At the TM level, Ge4 Ni1 Pt4 Ru1 (Amm2) shows a DOS within ~0.4 eV of E_F of 0.475 states/eV per atom. At the LDA level, C2 Hf1 Ta3 (C2/m) shows a DOS within ~0.4 eV of E_F of 0.525 states/eV per atom. According to MS2, neutral Ta_Nb (site 2 of 3) in ordered Ta0.25Nb0.75P (Cm) (24 atoms per supercell, pure elements as reference) (remark: doubtful: it includes the strain energy of another functional's geometry) has a defect formation enthalpy ΔH_f of 0.14 eV. According to HSE, the (010) facet of C1 Si8 Sn1 (Cm) (thickness t = 5.6 Å) (remark: doubtful: the run may have ended in a false, metastable or unconverged electronic or spin state) has a vacuum work function of 4.80 eV. At the GGA-PBEsol level, a (100) slab of Ba1 Pd1 Rh1 Sb2 (around 9 Å in thickness, indices relative to the ordered structure's axes, outermost Rh exchanged for Ir) shows an average nearest-neighbor distance ⟨d_NN⟩ of 2.733 Å, a thickness t measured between outermost atomic centres of 7.360 Å and a first-neighbor distance from a substitutional site to the film's host atoms of 2.577 Å. At the rVV10 level, Te4 V1 (P4/nbm) shows an atomic volume of 29.1 Å3/atom. At the LDA level, neutral Sc_La in La1 Sc1 Zn4 (F-43m) (24-atom simulation cell) shows a DOS within ~0.4 eV of E_F of 0.821 states/eV per atom. According to r2SCAN+rVV10, neutral V_Ag in Ag1 Pd6 Sb1 (P4/mmm) (32-atom simulation cell) has a DOS within ~0.4 eV of E_F of 0.788 states/eV per atom. According to PBEsol+DMFT, Fe13 Ge3 (Pm-3m) has a highest long-lived on-site d-electron moment in the paramagnetic (PM) phase of 2.419 μB and a maximum short-time (τ = 0) d-shell moment of 2.649 μB. At the r²SCAN level, the (11-20) facet of Bi1 Ge1 Na1 Te3 (P3m1) (thickness t = 6.5 Å) shows a surface energy γ of 0.39 J m-2. At the r²SCAN level, C_N (site 2 of 2) in B5 N3 P2 (Imm2) (site fraction 1/21) shows a lattice parameter a of 2.816 Å, a b-axis length of 14.33 Å, a cell parameter along the c axis of 3.974 Å, an average nearest-neighbor distance at the 4-coordinate dopant site of 1.638 Å and a relative change in volume per atom of -0.082 %. At the GGA-PBEsol level, Na_Mg (site 2 of 2) in ordered Mg0.75Zn0.25O (C2/c) (site fraction 1/12) shows an energy of substitution of 4.07 eV. At the r2SCAN+rVV10 level, the (110) facet of ordered ZrIn0.5Al0.5 (P4/mmm) (thickness t = 8.6 Å) shows a vacuum work function of 3.90 eV. At the LDA level, a (110) slab of Al1 Ir1 Ru1 Ti1 (~11 Å thick, outermost Al replaced by Tl) shows a DOS within ~0.2 eV of E_F of 0.573 states/eV per atom. According to rVV10, Hf1 Se4 Ta1 Te2 Zr1 (Cm) has a formation enthalpy of -0.91 eV atom⁻¹. At the LDA level, Mo4 Re1 S8 Se2 (Cm) shows a computed band-gap energy of 0.00 eV. According to r2SCAN+rVV10, the (11-20) facet of Mg2 Ni1 O3 (P-3m1) (thickness t = 7.5 Å) has an electron affinity (EA) of 3.50 eV. According to MACE-MPA-0 (machine-learned potential), CoNi5Cu4 (P4/mmm) has a B_0 of 166 GPa. At the AM05 level, lithium metal (Li) (Im-3m) shows a B_0 of 13 GPa. Experimentally, Li (Im-3m) has a bulk modulus of 11.6 GPa (300 K). At the PBEsol+D3 level, Mg_In (5-fold site) in Cd3 In2 O6 (R3m) (site fraction 1/6) shows a computed highest occupied to lowest unoccupied eigenvalue gap of 0.000 eV. According to GAM, ordered Ba2Sr0.5Ca0.5NBi (Cmmm) has an atomic volume of 33.9 Å3/atom. According to PBEsol+D3(BJ), the (010) facet of ordered Mg0.2Cd0.8Se0.4Te0.6 (Cm) (thickness t = 8.9 Å) has an ionisation energy of 5.49 eV. According to r²SCAN, neutral V_Pt in Hf6 Pt1 Sn1 (Pm-3) (32-atom simulation cell) has a DOS within ~0.4 eV of E_F of 0.904 states/eV per atom. At the r²SCAN level, the (001) surface of Ti3MoRh (Cmcm) (4.4 Å film) shows a DOS within ~0.2 eV of E_F of 0.858 states/eV per atom.